Task: estimate the PBEsol result for ordered SnPtSTe2.5Se0.5 (space group Cm).
Answer: bulk modulus 45 GPa

Q: What does HSE06 give for Ba2Co2OSe2F2 (space group I4/mmm)?
A: The bulk modulus is 67 GPa.

Q: What does PBEsol give for SrCaAgSb (space group F-43m)?
A: The bulk modulus is 41 GPa.

Task: estimate the PET-OMAD-S (machine-learned potential) result for Li3PSe4 (space group P-43m).
Answer: bulk modulus 9 GPa